Computed values

## Mn4Ru2SiGe (P-4m2)
vdW-DF results
remark: doubtful: the average over energy may be far from the value at the Fermi level itself, and can even change the other way
spin polarization around the Fermi energy: 78.64 %

## V6AlSb (Pm-3), neutral Va_Al, 32-atom cell
PBEsol results
remark: doubtful
spin polarization around the Fermi energy: -6.31 %

## In2MnFeO6 (P-6m2), neutral Vac_O (next to 3 Mn), 30-atom cell
PBE results
spin polarization around the Fermi energy: -48.71 %
total magnetic moment per cell: 25.55 μ_B
largest atomic spin magnetic moment: 3.920 μ_B

## CoAg3 (Pm-3m)
PBE results
remark: not the ground state
spin polarization around the Fermi energy: -67.49 %
shear modulus (VRH average): 31.77 GPa
Hill-averaged Young's modulus: 85.96 GPa
ω_max(Γ) of the simulation cell: 178.1 cm^-1
largest atomic spin magnetic moment: 1.828 μ_B
mixing energy relative to Ag and Co in the Fm-3m structure: 359.0 meV/atom

## (11-20)-oriented NiAg surface (P-6m2), 8.1 Å film
r2SCAN results
spin polarization around the Fermi energy: -60.50 %
largest atomic spin magnetic moment: 0.752 μ_B

## ScTaFeCo (P4mm), (110) surface, 4.3 Å film
PBE results
remark: doubtful
spin polarization around the Fermi energy: -42.66 %

## Fe4CoNi3 (Cmmm), Pt substituting for Ni (site 3 of 3), 16.7% Pt
PBEsol results
remark: doubtful
spin polarization around the Fermi energy: -22.98 %

## (111)-oriented L12 FeNi3 surface (Pm-3m), 6.0 Å film
PBEsol results
remark: doubtful
spin polarization around the Fermi energy: -59.41 %

## iron rhodium, thin (110)-oriented layer, about 11 Å thick, with In for the outermost Fe
PBE results
spin polarization around the Fermi energy: -49.34 %
largest atomic spin magnetic moment: 3.202 μ_B

## (110)-oriented Fe3Ni2 surface (C2/m), 3.8 Å film
PBEsol results
remark: doubtful
spin polarization around the Fermi energy: -65.95 %

## CoAl (P213), neutral Al-on-Co antisite, 32-atom cell
r2SCAN results
spin polarization around the Fermi energy: -36.38 %
total magnetic moment per cell: 10.34 μ_B
largest atomic spin magnetic moment: 1.020 μ_B

## NiFe, thin (110)-oriented layer, about 10 Å thick, with Mn for the outermost Fe
PBEsol results
remark: doubtful
spin polarization around the Fermi energy: -42.32 %

## TiMoN2 (P3m1), O_N (site 2 of 4), 25% O
r2SCAN results
spin polarization around the Fermi energy: -4.69 %
largest atomic spin magnetic moment: 0.158 μ_B

## manganese disulfide (Fd-3m), Cr_Mn, 25% Cr
PBEsol results
remark: doubtful: the average over energy may be far from the value at the Fermi level itself, and can even change the other way
spin polarization around the Fermi energy: 25.05 %

## (111)-oriented L12 MnNi3 surface, 4.0 Å film
PBEsol results
remark: doubtful
spin polarization around the Fermi energy: -51.02 %

## (110)-oriented L10 CoPt surface, 9.4 Å film
PBEsol results
remark: doubtful
spin polarization around the Fermi energy: -66.69 %